crystal; system; method; remark; Bader charge of the reacting O atom at the transition state [e]; Bader charge of the reacting H atom at the transition state [e]; Bader charge of the reacting Ga atom at the transition state [e]; Bader charge of the reacting Cl atom at the transition state [e]
amorphous HfO2 surface with an OH density of 6.7 nm⁻²; "reaction O-H* + GaCl3 → O-GaCl2* + HCl at a full inhibitor layer of aniline (bound by aniline + OH* → C6H6N* + H2O; 4.2 per nm²), simulation cell cross-section 1.19 nm²"; r²SCAN+rVV10; one patch of a glass that a learned potential made; -1.31; 0.39; 1.75; -0.38